Computed values

Q: What does ωB97M(2)//PBE0-D3(BJ) give for the gas-phase reaction MoCl5 + H2O → MoCl4(OH) + HCl (remark: not checked against measurements; the barrier from the reactants' complex may be much higher)?
A: The single-step enthalpy barrier at 298 K from separated reactants is 16.3 kJ mol⁻¹.

Q: What does r2SCAN-D4//PBE0-D3(BJ) give for the gas-phase reaction Rh(EtCp)(cod) + H2 → RhH(cod) + EtCpH (cod: 1,5-cyclooctadiene) (remark: not checked against measurements; the saddle lies below the separated products; oxidative addition wasn't searched)?
A: The single-step enthalpy barrier at 298 K from separated reactants is 136.4 kJ mol⁻¹.

Task: estimate the PW6B95-D3(BJ)//ωB97X-D3(BJ) result for the gas-phase reaction Mo(CO)5 + SiH3OH → MoH(OSiH3)(CO)5 (second reactant: a molecular model of a lone silanol, in its smallest model; surface modeled: silica) (remark: not checked against measurements).
Answer: Δ‡H at 298 K (singlet PES, referenced to separated reactants) 89.1 kJ mol⁻¹

Task: estimate the CCSD(T)//ωB97X-D3(BJ) result for the gas-phase reaction of IrCl(CO)₃ with Si₂H₆ giving the oxidative-addition product Ir(SiH₃)₂Cl(CO)₃ (remark: the same calculation in ωB97M-V missed its lab check on activation energies; its basis overbinds saddles with such heavy atoms, so the barrier is probably too low).
Answer: Δ‡H at 298 K (singlet PES, referenced to separated reactants) 47.6 kJ mol⁻¹

Task: estimate the RPBE//PBE0-D3(BJ) result for the gas-phase reaction Si3H8 → SiH3SiSiH3 + H2 (remark: the same calculation in ωB97M-V missed its lab check on main-group barriers; the saddle lies below the separated products).
Answer: enthalpy of activation at 298 K for a single step 179.8 kJ mol⁻¹

Task: estimate the ωB97M-V//ωB97X-D3(BJ) result for the gas-phase ligand exchange MoCp2Cl2 + AlH3 → MoHCp2Cl + AlH2Cl (remark: not checked against measurements).
Answer: Δ‡H at 298 K (singlet PES, referenced to separated reactants) 2.7 kJ mol⁻¹

Task: estimate the optB88-vdW//PBE0-D3(BJ) result for the gas-phase reaction Al(CH2CHCH2)(N(CH3)2)2 → AlH(CH2CHCH2)(N(CH3)2) + CH3NCH2 (remark: the same calculation in ωB97M-V missed its lab check on main-group barriers; the saddle lies below the separated products).
Answer: enthalpy of activation at 298 K for a single step 148.5 kJ mol⁻¹

Q: What does PBE0-D3(BJ) give for the gas-phase reaction GeH3(OEt) → GeH2 + EtOH (remark: not checked against measurements)?
A: The ΔH‡ (298 K), one step is 223.4 kJ mol⁻¹ and the molar entropy of activation for one step at 298 K and 1 bar is 5 J/(mol K).

Task: estimate the ωB97M-V//PBE0-D3(BJ) result for the gas-phase reaction TaMe5 + H2S → TaMe4(SH) + CH4 (remark: not checked against measurements; the barrier from the reactants' complex may be much higher).
Answer: single-step enthalpy barrier at 298 K from separated reactants 26.8 kJ mol⁻¹, Gibbs free energy of activation at 298 K and 1 bar (one step, relative to separated reactants) 77 kJ mol⁻¹, Gibbs free energy of activation at 500 K and 1 bar (one step, relative to separated reactants) 110 kJ mol⁻¹ and Gibbs free energy of activation at 700 K and 1 bar (one step, relative to separated reactants) 142 kJ mol⁻¹

Q: What does r2SCAN-D4//ωB97X-D3(BJ) give for the abstraction reaction InF₃ + H → InF₂ + HF in the gas phase (remark: the same calculation in ωB97M-V missed its lab check on activation energies)?
A: The activation enthalpy at 298 K relative to the separated reactants on the doublet surface is -24.9 kJ mol⁻¹.

Task: estimate the r2SCAN-D4//ωB97X-D3(BJ) result for the abstraction reaction BBr₃ + H → BBr₂ + HBr in the gas phase (remark: the same calculation in ωB97M-V missed its lab check on activation energies).
Answer: activation enthalpy at 298 K relative to the separated reactants on the doublet surface 39.2 kJ mol⁻¹

Task: estimate the PBE0-D3(BJ)//ωB97X-D3(BJ) result for the gas-phase oxidative addition Ir(C2H4)Cp + NH3 → IrH(C2H4)(NH2)Cp (remark: the same calculation in ωB97M-V missed its lab check on activation energies).
Answer: Δ‡H at 298 K (singlet PES, referenced to separated reactants) -12.0 kJ mol⁻¹

Q: What does CCSD(T)//ωB97X-D3(BJ) give for the protolytic elimination of HN(CH₃)₂ from SiH₃N(CH₃)₂ + CH₃OH to form SiH₃OCH₃ in the gas phase (remark: the same calculation in ωB97M-V missed its lab check on activation energies)?
A: The Δ‡H at 298 K (singlet PES, referenced to separated reactants) is 54.7 kJ mol⁻¹.

Q: What does CCSD(T)//PBE0-D3(BJ) give for the gas-phase reaction VOCl3 + HF → VOFCl2 + HCl (remark: not checked against measurements; the barrier from the reactants' complex may be much higher)?
A: The single-step enthalpy barrier at 298 K from separated reactants is 51.5 kJ mol⁻¹.

Q: What does ωB97M(2)//PBE0-D3(BJ) give for the gas-phase reaction ZnMeEt → ZnHMe + C2H4 (remark: not checked against measurements)?
A: The ΔH‡ (298 K), one step is 194.9 kJ mol⁻¹.

Q: What does ωB97M(2)//PBE0-D3(BJ) give for the gas-phase reaction TiF4 + NH3 → TiF3(NH2) + HF (remark: not checked against measurements; the saddle lies below the separated products; the barrier from the reactants' complex may be much higher)?
A: The single-step enthalpy barrier at 298 K from separated reactants is 78.7 kJ mol⁻¹.

Task: estimate the PBE0-D3(BJ) result for the gas-phase reaction Sn(NEtMe)4 + H2S → Sn(NEtMe)3(SH) + HNEtMe (remark: not checked against measurements; the reactants first form a complex; the barrier from the reactants' complex may be much higher).
Answer: single-step enthalpy barrier at 298 K from separated reactants -19.7 kJ mol⁻¹ and ΔS^‡ of the elementary step at 298 K and 1 bar, vs. separated reactants -158 J/(mol K)

Q: What does r2SCAN-D4//PBE0-D3(BJ) give for the gas-phase reaction Ta(NtBu)(NEt2)3 → Ta(NtBu)H(NEt2)2 + EtN=CHMe (remark: not checked against measurements; the saddle lies below the separated products)?
A: The ΔH‡ (298 K), one step is 163.2 kJ mol⁻¹.

Q: What does r2SCAN-D4//ωB97X-D3(BJ) give for the gas-phase reaction HfCl4 + Si(OH)(OSiH3)3 → Hf(OSi(OSiH3)3)Cl3 + HCl (second reactant: a molecular model of a lone silanol; surface modeled: silica) (remark: not checked against measurements; the saddle lies below the separated products; another of the model's groups binds in the highest saddle, which may lie too low)?
A: The Δ‡H at 298 K (singlet PES, referenced to separated reactants) is -26.0 kJ mol⁻¹.

Q: What does PW6B95-D3(BJ)//ωB97X-D3(BJ) give for the gas-phase reaction Si(CH3)3(N(CH3)2) + cyclo[CH2SiH2CH2SiH2] → Si(CH3)3(CH2SiH2CH2SiH2N(CH3)2) (second reactant: a molecular model of a carbosilane ring of two Si; surface modeled: a low-k organosilicate) (remark: not checked against measurements)?
A: The Δ‡H at 298 K (singlet PES, referenced to separated reactants) is 128.2 kJ mol⁻¹.

Q: What does PBE0-D3(BJ)//ωB97X-D3(BJ) give for the protolytic elimination of HBr from TaBr₅ + HCl to form TaBr₄Cl in the gas phase (remark: the same calculation in ωB97M-V missed its lab check on activation energies)?
A: The Δ‡H at 298 K (singlet PES, referenced to separated reactants) is 5.2 kJ mol⁻¹.

Task: estimate the ωB97M-V//PBE0-D3(BJ) result for the gas-phase reaction Co(iPr-amd)3 + H2O → Co(OH)(iPr-amd)2 + HiPr-amd (iPr-amd: N,N'-diisopropylacetamidinato) (remark: not checked against measurements; spin-contaminated; the products need a change of spin; the barrier from the reactants' complex may be much higher).
Answer: single-step enthalpy barrier at 298 K from separated reactants 82.7 kJ mol⁻¹, Gibbs free energy of activation at 298 K and 1 bar (one step, relative to separated reactants) 129 kJ mol⁻¹, Gibbs free energy of activation at 500 K and 1 bar (one step, relative to separated reactants) 161 kJ mol⁻¹ and Gibbs free energy of activation at 700 K and 1 bar (one step, relative to separated reactants) 193 kJ mol⁻¹

Q: What does r2SCAN-D4//ωB97X-D3(BJ) give for the gas-phase oxygen transfer Pt(CH3)2 + N2O → PtO(CH3)2 + N2 (remark: the same calculation in ωB97M-V missed its lab check on activation energies)?
A: The Δ‡H at 298 K (singlet PES, referenced to separated reactants) is 75.9 kJ mol⁻¹.

Q: What does ωB97M-V//ωB97X-D3(BJ) give for gas-phase abstraction from TaF₅ by SiCl₃ to form TaF₄ and SiCl₃F (remark: this method missed its lab check on activation energies; a lower saddle may exist; strong spin-orbit coupling is left out)?
A: The activation enthalpy at 298 K relative to the separated reactants on the doublet surface is 11.8 kJ mol⁻¹.